Tl5Se2Cl [P4/ncc] by r2SCAN + spin-orbit coupling => energy separation of the spin-split valence bands 0.00 meV, k-linear spin-splitting coefficient of the valence band 0.00 eV Å, spin splitting of the conduction band 0.00 meV, conduction-band spin-splitting coefficient α 0.00 eV Å
PtI2Cl2 [Cmmm] by r2SCAN + spin-orbit coupling => energy separation of the spin-split valence bands 0.00 meV, k-linear spin-splitting coefficient of the valence band 0.00 eV Å, spin splitting of the conduction band 0.00 meV, conduction-band spin-splitting coefficient α 0.00 eV Å
Li2AgVSe4 [I-4] by r2SCAN + spin-orbit coupling => energy separation of the spin-split valence bands 18 meV, k-linear spin-splitting coefficient of the valence band 0.29 eV Å, spin splitting of the conduction band 0.00 meV
Ba2InAlO5 [Imma] by r2SCAN + spin-orbit coupling => energy separation of the spin-split valence bands 0.00 meV, k-linear spin-splitting coefficient of the valence band 0.00 eV Å, spin splitting of the conduction band 0.00 meV, conduction-band spin-splitting coefficient α 0.00 eV Å
SrCaAuP [F-43m] by r2SCAN + spin-orbit coupling => energy separation of the spin-split valence bands 0.00 meV, k-linear spin-splitting coefficient of the valence band 0.14 eV Å, spin splitting of the conduction band 22 meV, conduction-band spin-splitting coefficient α 0.78 eV Å
NH4Ga(NH3)F4 [C2/m] by r2SCAN + spin-orbit coupling => energy separation of the spin-split valence bands 0.00 meV, k-linear spin-splitting coefficient of the valence band 0.00 eV Å, spin splitting of the conduction band 0.00 meV, conduction-band spin-splitting coefficient α 0.00 eV Å
Cs2KBi [P63/mmc] by r2SCAN + spin-orbit coupling => energy separation of the spin-split valence bands 0.00 meV, k-linear spin-splitting coefficient of the valence band 0.00 eV Å, spin splitting of the conduction band 0.00 meV, conduction-band spin-splitting coefficient α 0.00 eV Å
C16H9ClO4 [P-1] by r2SCAN + spin-orbit coupling => energy separation of the spin-split valence bands 0.00 meV, k-linear spin-splitting coefficient of the valence band 0.00 eV Å, spin splitting of the conduction band 0.00 meV, conduction-band spin-splitting coefficient α 0.00 eV Å
SrSbS2F [P-1] by r2SCAN + spin-orbit coupling => energy separation of the spin-split valence bands 0.00 meV, k-linear spin-splitting coefficient of the valence band 0.00 eV Å, spin splitting of the conduction band 0.00 meV, conduction-band spin-splitting coefficient α 0.00 eV Å
CaMg6ZnO8 [P4/mmm] by r2SCAN + spin-orbit coupling => energy separation of the spin-split valence bands 0.00 meV, k-linear spin-splitting coefficient of the valence band 0.00 eV Å, spin splitting of the conduction band 0.00 meV, conduction-band spin-splitting coefficient α 0.00 eV Å
BaY4Si3O13 [P63] by r2SCAN + spin-orbit coupling => energy separation of the spin-split valence bands 0.00 meV, spin splitting of the conduction band 0.00 meV
TlScGeSe3 [P21/m] by r2SCAN + spin-orbit coupling => energy separation of the spin-split valence bands 0.00 meV, k-linear spin-splitting coefficient of the valence band 0.00 eV Å, spin splitting of the conduction band 0.00 meV, conduction-band spin-splitting coefficient α 0.00 eV Å
BaAl2P2 [P21/c] by r2SCAN + spin-orbit coupling => energy separation of the spin-split valence bands 0.00 meV, k-linear spin-splitting coefficient of the valence band 0.00 eV Å, spin splitting of the conduction band 0.00 meV, conduction-band spin-splitting coefficient α 0.00 eV Å
WTe2 [P-6m2] by r2SCAN + spin-orbit coupling => energy separation of the spin-split valence bands 46 meV, spin splitting of the conduction band 34 meV
CsSrInBr6 [P312] by r2SCAN + spin-orbit coupling => energy separation of the spin-split valence bands 84 meV, spin splitting of the conduction band 0.00 meV
LiGa(SeO3)2 [I-42d] by r2SCAN + spin-orbit coupling => energy separation of the spin-split valence bands 3 meV, spin splitting of the conduction band 24 meV
CuNb13O33 [C2/m] by r2SCAN + spin-orbit coupling => energy separation of the spin-split valence bands 0.00 meV, k-linear spin-splitting coefficient of the valence band 0.00 eV Å, spin splitting of the conduction band 0.00 meV, conduction-band spin-splitting coefficient α 0.00 eV Å
YAgCl4 [P2/m] by r2SCAN + spin-orbit coupling => energy separation of the spin-split valence bands 0.00 meV, k-linear spin-splitting coefficient of the valence band 0.00 eV Å, spin splitting of the conduction band 0.00 meV, conduction-band spin-splitting coefficient α 0.00 eV Å
LiBaLuS3 [Cmcm] by r2SCAN + spin-orbit coupling => energy separation of the spin-split valence bands 0.00 meV, k-linear spin-splitting coefficient of the valence band 0.00 eV Å, spin splitting of the conduction band 0.00 meV, conduction-band spin-splitting coefficient α 0.00 eV Å
Cs2RbBr3 [Immm] by r2SCAN + spin-orbit coupling => energy separation of the spin-split valence bands 0.00 meV, k-linear spin-splitting coefficient of the valence band 0.00 eV Å, spin splitting of the conduction band 0.00 meV, conduction-band spin-splitting coefficient α 0.00 eV Å
Rb2Cr2O7 [P-1] by r2SCAN + spin-orbit coupling => energy separation of the spin-split valence bands 0.00 meV, k-linear spin-splitting coefficient of the valence band 0.00 eV Å, spin splitting of the conduction band 0.00 meV, conduction-band spin-splitting coefficient α 0.00 eV Å
Tl2CeSb2S6 [C2/m] by r2SCAN + spin-orbit coupling => energy separation of the spin-split valence bands 0.00 meV, k-linear spin-splitting coefficient of the valence band 0.00 eV Å, spin splitting of the conduction band 0.00 meV, conduction-band spin-splitting coefficient α 0.00 eV Å
CsRbGeOSeS [C2/m] by r2SCAN + spin-orbit coupling => energy separation of the spin-split valence bands 0.00 meV, k-linear spin-splitting coefficient of the valence band 0.00 eV Å, spin splitting of the conduction band 0.00 meV, conduction-band spin-splitting coefficient α 0.00 eV Å
RaGa2Sb2O7 [R32] by r2SCAN + spin-orbit coupling => energy separation of the spin-split valence bands 3 meV, k-linear spin-splitting coefficient of the valence band 0.07 eV Å, spin splitting of the conduction band 10 meV